First-principles data

With HSE06, we obtain for interfacial hydrogen interstitial in the TiN(001)/InP(001) contact (1.43×10¹⁴ cm⁻²) (remark: the Fermi level reaches a band edge; a coarse k-mesh; an idealized interface; the same calculation in r2SCAN failed its lab check on Si and Ge) a change in n-type Schottky barrier height (doped − undoped) of 0.37 eV. Calculations on Be_Ga substitutional defect at the interface between NiAl(001) and GaAs(001) (1.56×10¹⁴ cm⁻²) with HSE06 (remark: a coarse k-mesh; a lone dopant may differ; an idealized interface; the same calculation in r2SCAN failed its lab check on Si and Ge) yield a change in n-type Schottky barrier height (doped − undoped) of 0.41 eV. With r2SCAN, we obtain for CoSi2(110)/Si(110) interface with Sb substituted for Si (0.8×10¹⁴ cm⁻²) (remark: an idealized interface; this method failed its lab check) a change in n-type Schottky barrier height (doped − undoped) of -0.07 eV. Calculations on N_Ge substitutional impurity at the NiGe(101)∥Ge(111) interface (1.79×10¹⁴ cm⁻²) with HSE06 (remark: another sort of site lies lower; a coarse k-mesh; an idealized interface; the same calculation in r2SCAN failed its lab check) yield a change in n-type Schottky barrier height (doped − undoped) of 0.15 eV. With HSE06, we obtain for Sb substituting for Si at the C54-TiSi2(311)/Si(111) interface (1.3×10¹⁴ cm⁻²) (remark: an idealized interface; the same calculation in r2SCAN failed its lab check) a change in n-type Schottky barrier height (doped − undoped) of -0.14 eV. Calculations on As_Si substitutional impurity at the MoSi2(110)∥Si(111) interface (1.95×10¹⁴ cm⁻²) with r2SCAN (remark: an idealized interface; this method failed its lab check) yield a change in n-type Schottky barrier height (doped − undoped) of -0.15 eV. With r2SCAN, we obtain for Ag/GaAs junction, Ag(110) on GaAs(110), with Mg_Ga at the interface (2.2×10¹⁴ cm⁻²) (remark: an idealized interface; this method failed its lab check on Si and Ge) a change in n-type Schottky barrier height (doped − undoped) of 0.14 eV. Calculations on P-for-Si substitution at the interface of an Ti(0001) film on 4H-SiC(0001) (3.05×10¹⁴ cm⁻²) with HSE06 (remark: a lone dopant may differ; an idealized interface; the same calculation in r2SCAN failed its lab check on Si and Ge) yield a change in n-type Schottky barrier height (doped − undoped) of -0.40 eV. Calculations on NiSi(100)/Si(111), H interstitial at the interface (1.3×10¹⁴ cm⁻²) with r2SCAN (remark: an idealized interface; this method failed its lab check) yield a change in n-type Schottky barrier height (doped − undoped) of 0.00 eV. With HSE06, we obtain for Au/GaAs junction, Au(001) on GaAs(001), with Se_As at the interface (1.56×10¹⁴ cm⁻²) (remark: a coarse k-mesh; a lone dopant may differ; an idealized interface; the same calculation in r2SCAN failed its lab check on Si and Ge) a change in n-type Schottky barrier height (doped − undoped) of -0.35 eV. With r2SCAN, we obtain for H as an interstitial at the interface of TiC(111) on 4H-SiC(000-1) (3.05×10¹⁴ per cm²) (remark: a lone dopant may differ; an idealized interface; this method failed its lab check on Si and Ge) a change in n-type Schottky barrier height (doped − undoped) of 0.07 eV. With r2SCAN, we obtain for P_Si substitutional impurity at the PtSi(110)∥Si(111) interface (1.3×10¹⁴ cm⁻²) (remark: the Fermi level reaches a band edge; an idealized interface; this method failed its lab check) a change in n-type Schottky barrier height (doped − undoped) of -0.36 eV. With r2SCAN, we obtain for Si in place of Ge at the interface of NiGe(212) on Ge(001) (1.55×10¹⁴ per cm²) (remark: the Fermi level reaches a band edge; an idealized interface; this method failed its lab check) a change in n-type Schottky barrier height (doped − undoped) of 0.02 eV. Calculations on Ge in place of Si at the interface of NiSi(100) on Si(111) (1.3×10¹⁴ per cm²) with HSE06 (remark: an idealized interface; the same calculation in r2SCAN failed its lab check) yield a change in n-type Schottky barrier height (doped − undoped) of -0.01 eV. With r2SCAN, we obtain for C substituting for Ge or Si at the Ti5Si3(0001)/Si0.5Ge0.5(111) interface (1.88×10¹⁴ cm⁻²) (remark: another sort of site lies lower; a lone dopant may differ; an idealized interface; this method failed its lab check) a change in n-type Schottky barrier height (doped − undoped) of -0.07 eV. Calculations on In in place of Si at the interface of MoSi2(001) on Si(110) (0.8×10¹⁴ per cm²) with r2SCAN (remark: an idealized interface; this method failed its lab check) yield a change in n-type Schottky barrier height (doped − undoped) of 0.02 eV.